DFT results

Task: estimate the r²SCAN result for Rh2Mg2Sc [Cmmm].
Answer: bare plasma frequency ωpl 4.75 eV, root mean square (RMS) electron velocity on the Fermi surface 7.05 ×10⁵ m/s, interconnect figure of merit ρλ 16.7 ×10⁻¹⁶ Ω m², lowest Drude plasma frequency 4.04 eV, maximum plasma frequency 5.79 eV and ρ × λ (best axis) 12.2 ×10⁻¹⁶ Ω m²